First-principles data

crystal; symmetry; case; method; result; measured
MnRu2As (110); Fm-3m; thickness t = 8.4 Å; r2SCAN; work function 4.52 eV; -
SrCoRuGe2; I-4m2; neutral Co vacancy, 25-atom cell, from the pure elements; r2SCAN+rVV10; formation energy 1.16 eV; -
Ti10Sn7; P-31m; Mo substituting for Ti (14-fold site), 1 in 20; PBEsol; density of states within about 0.4 eV of the Fermi level 0.824 states/eV per atom; -
InSn2Se4; I-42d; -; vdW-DF2; density of states within about 0.4 eV of the Fermi level 0.295 states/eV per atom; -
HfSn2Se6; R-3; sheet, 2 layers; mBEEF; electron affinity 5.84 eV; -
R-diniobium pentoxide (010); -; thickness t = 5.7 Å; r2SCAN+D3(BJ); ionization energy 6.65 eV; Nb2O5 (phase not stated): ionisation energy = 7.79 eV
Pt4Bi3SbSe4; Cm; -; r2SCAN; "density 10.85 g/cm³; mean distance to the nearest neighbour 2.635 Å; lattice constant a 10.57 Å; lattice constant b 8.244 Å; lattice constant c 8.302 Å; β of the conventional cell 128.7 °"; -
Ti5WZn2; I4/mmm; -; r2SCAN; formation energy -0.11 eV/atom; -